DFT results

ωB97M-V without VV10//ωB97X-D3(BJ) run on gaseous SnCp2, name: bis(cyclopentadienyl)tin (remark: not checked against measurements) finished: isotropic static electronic polarizability = 23.5 Å³
DFT (PBEsol) run on hcp Ru in P63/mmc, vacancy of Ru, in the lowest form on its migration path (remark: this method missed its lab check) finished: defect relaxation volume = -4.1 Å³
HSE06 (partly with r²SCAN force constants) + T-matrix and Boltzmann transport run on alpha-Al2O3 in R-3c, N on O's site, charge +5, N relaxed off the site, like an interstitial beside a vacancy, no free-carrier scattering, 1e20 defects/cm³ (remark: the same calculation in r2SCAN missed its lab check on dopants that give free carriers) finished: mean phonon-defect scattering rate at 2 THz (mass perturbation only) = 0.00038 ns⁻¹, mean phonon-defect scattering rate at 3 THz (mass perturbation only) = 0.0019 ns⁻¹, mean phonon-defect scattering rate at 4 THz (mass perturbation only) = 0.0060 ns⁻¹, mean phonon-defect scattering rate at 6 THz (mass perturbation only) = 0.031 ns⁻¹, mean phonon-defect scattering rate at 8 THz (mass perturbation only) = 0.072 ns⁻¹, mean phonon-defect scattering rate at 12 THz (mass perturbation only) = 2.2 ns⁻¹
transition-state theory on ωB97M-V//PBE0-D3(BJ) run on gas-phase reaction SiMe3(iPr) → SiHMe3 + propene (remark: not checked against measurements) finished: log10 of the high-pressure-limit unimolecular rate constant k∞ in s⁻¹ at 200 °C = -28.4, log10 of the high-pressure-limit unimolecular rate constant k∞ in s⁻¹ at 300 °C = -21.2, log10 of the high-pressure-limit unimolecular rate constant k∞ in s⁻¹ at 400 °C = -16.1
ωB97M-V//ωB97X-D3(BJ) run on electron-impact dissociative attachment of BH2I gas forming BHI and H⁻ (remark: not checked against measurements) finished: thermochemical threshold at 0 K = 3.71 eV
optB88-vdW//r²SCAN+rVV10 run on beta-Si3N4 (0001) with 6.0 OH and 6.0 NH groups per nm², reaction O-H* + Ru(EtCp)2 → O-Ru(EtCp)* + EtCpH (Ru(EtCp)2 = bis(ethylcyclopentadienyl)ruthenium) at a full inhibitor layer of bis(dimethylamino)dimethylsilane (bound by SiMe2(NMe2)2 + H* → SiC4H12N* + C2H7N; 2.0 per nm²), less one molecule per cell,, surface cell area 1.50 nm² (remark: not checked against measurements; the slab has a lower form) finished: ΔEr for forming the adsorbed products from the non-interacting reactants = -0.16 eV, reaction energy including product desorption, relative to the separated reactants = 1.44 eV
B3LYP-D4/C-PCM run on second transition state in the aqueous cleavage of the B-O bond of B(OH)2-OSi(OH)3 (a cluster model of borosilicate glass) by OH⁻ with N(CH3)4⁺, 3 further explicit waters, etchant at 1 mol/L, its parts already together, associative path; at this point: B-O breaks finished: B–O(leaving group) distance = 2.090 angstrom, imaginary frequency magnitude = 210 cm-1
transition-state theory on optB88-vdW//r²SCAN+rVV10 run on clean Mo(110) surface, reaction [C4H7O]* + Mo(CO)6 → [C4H7O]Mo(CO)5* + CO at a full inhibitor layer of butanal (bound by butanal → C4H7O* + ½ H2; 5.9 per nm²), 1.54 nm² surface unit cell, gas-phase pressure of 10 Pa (remark: not checked against measurements; from a constrained structure, not a true saddle; with estimated vibrations) finished: Arrhenius activation energy of the surface reaction starting from the adsorbed state at 250 °C = 3.79 eV, log k (base 10, k in s⁻¹) for the surface reaction from the adsorbed state at 250 °C = -27.6, log10 of the fraction of impinging molecules that react at 250 °C = -39.3
r2SCAN meta-GGA run on HfSiO4 in I41/amd, tetragonal, interstitial gallium diffusion, path: the lowest for long-range travel along one line, charge +1 (remark: it may have changed its form; not checked against measurements) finished: activation energy for migration in the most favorable orientation, uniaxially stressed along [100] to -1% strain = 0.214 eV, activation energy for migration in the most favorable orientation, uniaxially stressed along [100] to +1% strain = 0.183 eV
HSE06 ΔSCF on r²SCAN+rVV10 geometries run on gaseous bis(acetylacetonato)nickel (Ni(acac)2), Ni atom (bonded to 4 O), free gas-phase molecule (remark: its lab check passed, but lacked some of these elements; functionals disagree widely; less sure for a transition metal in a compound) finished: Ni 2p3/2 CLS relative to Ni coordinated to 4 C in an isolated Ni(CO)4 molecule = -0.74 eV
r²SCAN+rVV10 run on cubic zinc-blende GaN with 33.3% of the cations substituted by Dy, σ = 0, single SQS configuration, Ga32Dy16N48 finished: volume per cation site = 26.58 Å³
r2SCAN meta-GGA run on vacant O site near the boundary between non-crystalline Al2O3 and non-crystalline InGaZn4O7, z = 3.9 Å into a-Al2O3 (z = 0 at interface 2), bonding neighbors: 4 Al (remark: one site in one model; shallow levels aren't counted; a nearby site is lower; a lower state of another sort isn't counted; a lower structure may be missing) finished: stable charge state across the a-InGaZn4O7 band gap = 2 e